{"formula": "a-InZnO (In:Zn = 1:3)", "case": "O atom (bonded to 1 In and 3 Zn; to 1 In and 2 Zn without the defect; 2.68 Å from the defect) at interstitial H (charge -1; as H on metal; nearest metals Zn at 1.7 Å, In at 1.9 Å, Zn at 2.6 Å, Zn at 2.8 Å and Zn at 3.2 Å)", "xc": "LAK on r2SCAN geometries", "remark": "such values missed their lab check; a learned potential made the glass; usually not the lowest form at this charge", "¹⁷O quadrupolar coupling constant C_Q [MHz]": -1.74}
{"formula": "amorphous In-Ga-Zn oxide (In:Ga:Zn = 2:1:1)", "case": "O atom (bonded to 2 In and 1 Ga; 2.55 Å from the defect) at an O vacancy holding one H (charge -1; as H on metal; the missing O was bonded to 2 In and 1 Ga; nearest metals Ga at 1.5 Å, In at 1.7 Å, In at 2.3 Å, Ga at 3.8 Å and In at 3.9 Å)", "xc": "r²SCAN", "remark": "such values missed their lab check; a learned potential made the glass; metals trap two of the electrons, and in HSE06 such forms are almost never as stable as charge +1", "¹⁷O quadrupolar coupling constant C_Q [MHz]": 5.65, "electric field gradient asymmetry parameter": 0.23}